Q: What does r²SCAN give for an O vacancy with 2 N in place of 2 O beside it near the interface of amorphous SiO2 on amorphous InGaZnO4 (within non-crystalline InGaZnO4, 0.8 Å from interface no. 1) (remark: one site in one model; shallow levels aren't counted; involves a charge at which two N have bonded as N2 or its anion; includes a wider rearrangement of the stack; its depth differs with its charge)?
A: The stable charge with the Fermi level at the VBM of amorphous InGaZnO4 is 6 e.

Q: What does HISS give for N on O's site with added H near the interface of amorphous Al2O3 on amorphous InGaZnO4 (6.5 Å into the amorphous InGaZnO4 from interface 1) (remark: one site in one model; shallow levels aren't counted; the passivant doesn't stay bonded at the defect; includes a wider rearrangement of the stack; a more oxidized form may be more stable; its depth differs with its charge)?
A: The stable charge with the Fermi level at the VBM of amorphous InGaZnO4 is 6 e and the stable charge with the Fermi level at the CBM of amorphous InGaZnO4 is 0.00 e.